First-principles data

1. yttrium orthoniobate (No. 115): SCAN (remark: doubtful) conduction-band effective mass 0.69 m₀
2. intermetallic LaNi₂Sn₂ (No. 139): RPBE density of states within about 0.2 eV of the Fermi energy 0.809 states/eV per atom